Computed values

gas-phase dissociative ionization e⁻ + AlH3(thf) → AlH3⁺ + THF + 2 e⁻, thf: tetrahydrofuran | r2SCAN-D4//ωB97X-D3(BJ) (remark: not checked against measurements) | thermochemical threshold Eth(0 K) 11.26 eV
a-SiCN:H with 39 at.% H (modeled as Si36N22C28H54), reaction Si-H + H2 → Si-H + H2 of one molecule with one Si-H bond, for one reaction site picked to give a low-energy transition state, where H bonded to 1 Si is displaced from Si bonded to 1 H and 3 C, breaking a 1.48 Å bond | PBE0-D3(BJ) on r2SCAN+rVV10 geometries (remark: the glass is a bond-switching model; the highest of 2 saddles) | calculated band gap Eg at Γ for the transition structure 5.24 eV
beta-Si3N4 in P63/m, vacancy on Si's site, charge -4, no free-carrier scattering, 1e20 defects/cm³ | r2SCAN + T-matrix and Boltzmann transport (remark: this method missed its lab check on dopants that give free carriers; the defect's scattering is probably a little low; this method makes the pure crystal's conductivity far too high; a lower structure may have been missed; this charge state may not be the stable one) | phonon thermal conductivity normal to the c-axis at room temperature 68.4 W m-1 K-1 | κL ∥ c at room temperature 115 W m-1 K-1
a-Al2O3 (7.2 OH/nm²), reaction HexSH → C6H13S* + H* (by S-H scission; HexSH = hexanethiol), 1.11 nm² supercell | HSE06-D3(BJ)//r2SCAN+rVV10 (remark: r2SCAN+rVV10 missed its lab check on barriers; crowded by its periodic images; one patch of a glass that a learned potential made; the slab has a lower form) | activation energy from the adsorbed state 0.82 eV
Al3Lu in Pm-3m, interstitial Al, in an open site, not as a dumbbell, lowest such form found | PBEsol + dilute-defect thermodynamics with r2SCAN vibrations (remark: not checked against measurements) | base-10 logarithm of the equilibrium number of defects per lattice site at 400 °C in the stoichiometric compound -13.4 | log10 of the equilibrium defect concentration per lattice site at 400 °C with 0.2 at.% excess Al -11.3 | log10 of the equilibrium defect concentration per lattice site at 400 °C with 0.2 at.% excess Lu -16.1
polar Pca2₁ orthorhombic Hf0.5Zr0.5O2, zero stress, single Hf16Zr16O64 SQS, single domain, axis 1 ∥ long axis, axis 3 ∥ P (fluorite reference) | r2SCAN+rVV10 (remark: not checked against measurements) | e33 -1.52 C/m² | e31 -1.60 C/m² | e32 -1.65 C/m² | e15 -0.24 C/m² | e24 0.68 C/m²
interstitial H in loosely packed, low-density amorphous InGaZnO4 (5.53 g/cm³), 168-atom model no. 8, EF = E_CBM, chemical potential from ½H2 | HSE06 (relaxed in HSE06) (remark: a learned potential made the glass; not checked against measurements) | E_f at the most stable site (q = +1) -1.00 eV | lowest formation energy over sites at charge -1, considering only hydride configurations at -1 0.38 eV
t-HfO2:Cd (P42/nmc) with 6.25% Cd on the cation sublattice and 3.12% charge-compensating V_O on the O sublattice, fully relaxed, single Hf30Cd2O62 SQS | r2SCAN+rVV10 (remark: the tetragonal cell is distorted, and is tetragonal only on average) | average volume per cation 33.19 Å³
TiSi2 in Fddd, C54 structure, axes b < a < c, in uniaxial strain normal to (001), lateral lattice held | DFT (r2SCAN) | lowest phonon frequency at 6% tensile strain (small-supercell wavevectors, translational modes excluded, negative if imaginary) 3.64 THz | lowest phonon frequency at 9% tensile strain (small-supercell wavevectors, translational modes excluded, negative if imaginary) 2.84 THz
gaseous GaH2(NMe2), name: (dimethylamido)dihydridogallium | B2GP-PLYP-D3(BJ)//ωB97X-D3(BJ) (remark: not checked against measurements) | ionization energy (adiabatic) 7.90 eV
interstitial O near the interface of amorphous Al2O3 on amorphous InGaZn4O7, 7.0 Å into the amorphous InGaZn4O7 from interface 2, bonded to 1 In + 3 Zn at charge +2, bonded to 1 Ga + 2 In + 1 Zn at charge -2 | hybrid DFT (HSE06) (remark: one site in one model; the defect moves or rebonds away from this site; this method missed its lab check) | defect effective U parameter centered on charge state +1 0.17 eV | defect effective U parameter centered on charge state 0 1.03 eV
clean Mo(110) surface, reaction MoCp2H2 → MoH(C5H5)2* + H* (MoCp2H2 = bis(cyclopentadienyl)dihydridomolybdenum) at a full inhibitor layer of (dimethylamino)trimethylsilane (bound by SiMe3(NMe2) → SiC5H14N* + ½ H2; 2.0 per nm²), less one molecule per cell,, 10 Pa gas pressure, 1.54 nm² cell | transition-state theory on optB88-vdW//r2SCAN+rVV10 (remark: not checked against measurements; from a constrained structure, not a true saddle; the true top may be higher; with estimated vibrations) | log10(k_rev/s⁻¹) at 250 °C 8.6 | log10 of the fraction of impinging molecules that react at 250 °C 0.0